According to PET-OMat-S (machine-learned potential), tetragonal ordered Cd0.5Hg0.5S (P-4m2, #115) has a lowest optical phonon frequency at Γ (imaginary shown as negative) of 36.60 cm^-1.

According to DFT-PBE, TiNiSi (F-43m) has a lowest optical phonon frequency at Γ (imaginary shown as negative) of 293.5 cm^-1.

According to PET-OMat-S (machine-learned potential), B2 AuMg (+1.2% strain applied along the [001] axis) has a lowest optical phonon frequency at Γ (imaginary shown as negative) of 186.5 cm^-1.

According to DFT-PBE, wurtzite aluminum nitride ((0001) biaxial strain, ε = -1.5%) has a lowest optical phonon frequency at Γ (imaginary shown as negative) of 231.4 cm^-1.

According to DFT-PBE, rhombohedral Cd2TiGeO6 (R3, #146) has a lowest optical phonon frequency at Γ (imaginary shown as negative) of 103.1 cm^-1.

According to SevenNet-l3i5 (machine-learned potential), cubic ordered Sc0.25Ga0.75N (Pm-3m, #221) ((110) biaxial strain, ε = +1%) has a lowest optical phonon frequency at Γ (imaginary shown as negative) of -114.7 cm^-1.

According to PET-OMat-S (machine-learned potential), orthorhombic Ta2TiCrO8 (Imm2, #44) has a lowest optical phonon frequency at Γ (imaginary shown as negative) of 103.3 cm^-1.

At the MACE-MPA-0 (machine-learned potential) level, hexagonal Zr6AlSiC4 (P-6m2, #187) shows a lowest optical phonon frequency at Γ (imaginary shown as negative) of 62.87 cm^-1.

According to PBEsol+D3, gray selenium (Se) ((0001) biaxial strain, ε = +1.6%) has a lowest optical phonon frequency at Γ (imaginary shown as negative) of 135.1 cm^-1.

According to PET-OMAD-S+D3(BJ) (machine-learned potential), Y2AlInN4 (Cm) has a lowest optical phonon frequency at Γ (imaginary shown as negative) of 93.24 cm^-1.

At the DFT-PBE level, cubic LiAg2Sb (Fm-3m, #225) shows a lowest optical phonon frequency at Γ (imaginary shown as negative) of 76.20 cm^-1.

According to DFT-PBE, rhombohedral TlLuTe2 (R-3m, #166) (same cell size and shape as TlSbTe2) has a lowest optical phonon frequency at Γ (imaginary shown as negative) of 39.23 cm^-1.

According to MACE-MPA-0 (machine-learned potential), cubic HfRuSi (F-43m, #216) (same cell size and shape as HfCoSi) has a lowest optical phonon frequency at Γ (imaginary shown as negative) of 195.1 cm^-1.

At the EAM (force field) level, hexagonal Zr5CuPb3 (P63/mcm, #193) (remark: doubtful: it relaxed to a cell whose proportions differ from the given one's by over 8%) shows a lowest optical phonon frequency at Γ (imaginary shown as negative) of -52.16 cm^-1.

At the PET-OMat-S+D3(BJ) (machine-learned potential) level, rhombohedral GaSbSe2Te (R3m, #160) shows a lowest optical phonon frequency at Γ (imaginary shown as negative) of 43.36 cm^-1.

According to PET-OMat-S (machine-learned potential), rhombohedral Sc3Y2N5 (R-3m, #166) has a lowest optical phonon frequency at Γ (imaginary shown as negative) of 95.88 cm^-1.

According to WC, hexagonal Be (beryllium) (P63/mmc, #194) has a lowest optical phonon frequency at Γ (imaginary shown as negative) of 470.8 cm^-1.

According to PBE+D3(BJ), trigonal Tl2Ga2SSe3 (P3m1, #156) has a lowest optical phonon frequency at Γ (imaginary shown as negative) of 17.99 cm^-1.

According to PET-MAD-S 1.6 (machine-learned potential), La4SbP3 (Pm-3m) has a lowest optical phonon frequency at Γ (imaginary shown as negative) of 67.48 cm^-1.

At the DFT-PBEsol level, cubic lithium bismuthide shows a lowest optical phonon frequency at Γ (imaginary shown as negative) of 167.7 cm^-1.

At the Tersoff (force field) level, SiGe (P3m1) (+0.8% biaxial strain in the (0001) plane) shows a lowest optical phonon frequency at Γ (imaginary shown as negative) of 77.82 cm^-1.

At the DFT-PBE level, orthorhombic ordered Ge0.5Si0.5O2 (Cmmm, #65) (+1% strain applied along the [100] axis) shows a lowest optical phonon frequency at Γ (imaginary shown as negative) of 187.6 cm^-1 and a direction-averaged optical dielectric constant of 3.952.

At the Stillinger-Weber (force field) level, trigonal ordered Hg0.25Zn0.75Se (P3m1, #156) shows a lowest optical phonon frequency at Γ (imaginary shown as negative) of 39.03 cm^-1.

At the MACE-MPA-0 (machine-learned potential) level, tetragonal K2TaSbO6 (P4/mmm, #123) shows a lowest optical phonon frequency at Γ (imaginary shown as negative) of 53.45 cm^-1.

According to MACE-MPA-0 (machine-learned potential), rhombohedral CoAuGa2Al2 (R-3m, #166) has a lowest optical phonon frequency at Γ (imaginary shown as negative) of 77.79 cm^-1.

At the RPBE level, Al2PSb (R3m) (at 2 GPa) shows a lowest optical phonon frequency at Γ (imaginary shown as negative) of 73.30 cm^-1.

At the Tersoff (force field) level, orthorhombic ordered Ge0.375Si0.625 (Cmm2, #35) shows a lowest optical phonon frequency at Γ (imaginary shown as negative) of 172.3 cm^-1.

According to GFN1-xTB (tight binding), monoclinic YInGa4N6 (Cm, #8) has a lowest optical phonon frequency at Γ (imaginary shown as negative) of 68.82 cm^-1.

According to DFT-PBEsol, cubic K2VNbO6 (Fm-3m, #225) has a lowest optical phonon frequency at Γ (imaginary shown as negative) of -353.6 cm^-1.

According to PBE+D3(BJ), trigonal CaMg2Bi2 (P-3m1, #164) ((0001) biaxial strain, ε = +1%) has a lowest optical phonon frequency at Γ (imaginary shown as negative) of 61.17 cm^-1.

According to DFT-PBE, an atomically thin sheet of Bi2Te3 (bismuth telluride) (in-plane ε_xx = ε_yy = +2.25%) has a lowest optical phonon frequency at Γ (imaginary shown as negative) of 34.80 cm^-1.

According to DFT-PBE, an atomically thin sheet of Sb2Se2Te (in-plane ε_xx = ε_yy = +3%) has a lowest optical phonon frequency at Γ (imaginary shown as negative) of 36.75 cm^-1.